Computed values

amorphous SiO2 with 2.1 OSiMe3 and 2.1 OH per nm², surface Si atom (bonded to O and 2 C, and to O of the adsorbate; 1.2 Å below the adsorbate-free surface's top heavy atom) beside reacted EtCOOH (turned into C4H9O2 (with CH3 from the slab, on Si)), coverage 0.69 per nm² by HSE06 ΔSCF on r2SCAN+rVV10 geometries (remark: its lab check passed, but had no case like this; one small patch, and a learned potential made the glass; the surface is metastable, as it has a lower form; other products may be lower) => Si 2p3/2 binding energy (referenced to the vacuum level of the adsorbate-free surface, calibrated to one measured line) 106.23 eV, XPS chemical shift of Si 2p3/2 from the substrate component -2.19 eV
low-density a-InGaZnO₄ (ρ = 4.75 g/cm³), Zn atom (neighbours O at 1.88, 1.89 and 1.92 Å; nearest metal Ga at 3.04 Å; 2.85 Å from the defect) at an O vacancy (charge +2; the missing O was bonded to 1 In and 3 Zn; nearest metals Zn at 2.0 Å, Zn at 2.5 Å, In at 2.5 Å, Zn at 2.9 Å and Zn at 3.2 Å) by DFT-r2SCAN (remark: such values missed their lab check; a learned potential made the glass) => ⁶⁷Zn NQCC (C_Q) 53.7 MHz, EFG asymmetry parameter η 0.19
amorphous indium gallium zinc oxide with an atomic ratio of In:Ga:Zn = 1:4:1, Ga atom (bonded to 4 O; 3.11 Å from the defect) at interstitial H (charge -1; as H on metal; nearest metals Ga at 1.6 Å, Ga at 1.6 Å, Ga at 2.5 Å, Ga at 3.1 Å and Ga at 3.3 Å) by LAK on r2SCAN geometries (remark: such values missed their lab check; a learned potential made the glass; usually not the lowest form at this charge; includes a lasting rearrangement of the glass) => C_Q(⁷¹Ga) -25.2 MHz
interstitial H near the Ge(110)/GeO₂ interface, d = 0.9 Å from interface 2 into a-GeO₂, bonding: 1 O (q = +1), 1 O (q = -1) by DFT-r2SCAN (remark: one site in one model; shallow levels aren't counted) => charge state of lowest formation energy over the whole Ge band gap 1 e
the gas-phase protolysis HfF4 + PH3 → Hf(PH2)F3 + HF by ωB97X-D3(BJ) => R_Hf–F (reacting bond in reactant 1) 1.90 Å, MBO(Hf–F) for the reacting bond in the first reactant 0.98, Hirshfeld stockholder charge of the first reactant's hafnium atom 1.07 e, H–P bond length (reacting bond, second reactant) 1.42 Å, Mayer bond order of the reacting H-P bond in the second reactant 0.98
gaseous Nb(O)Et3, name: triethyloxoniobium by ωB97M-V//ωB97X-D3(BJ) => E(cation, rearranged minimum) − E(cation, neutral geometry) -1.43 eV, energy of the relaxed anion relative to the anion at the neutral geometry -0.56 eV
wet-etch step in which HF in water breaks the Hf-O bond of the HfO₂ cluster model Hf(OH)₃-OHf(OH)₃, 2 addl. explicit H2O, 1 M etchant, alt. path (not lowest found), ligand association at the metal first by ωB97M-V/C-PCM//B3LYP-D4 (remark: this method missed its lab check; the metal has fewer neighbors than in many solids, so may react far more easily than its film; the metal may hold too few waters; ωB97M-V's barriers on metals are below measured ones; forms with a further bridge, which can be much lower, were left out) => overall free-energy barrier ΔG‡ (25 °C, largest climb from the reactants or any earlier minimum) 79.6 kJ/mol
4H-silicon carbide, F atom occupying a C lattice site next to a Si-on-C antisite defect, most stable geometry for each charge state by DD-r2SCAN (remark: not checked against measurements) => lowest principal elastic dipole moment at charge +3 and EF = Ev (positive sign: defect expands the lattice) 24.0 eV, second-largest principal value of the elastic dipole tensor Pij at q = +3 with the Fermi level at the valence band edge (positive sign for expansion) 27.3 eV, largest principal value of the elastic dipole tensor in charge state +3 with the Fermi level at the VBM (positive for lattice expansion) 39.1 eV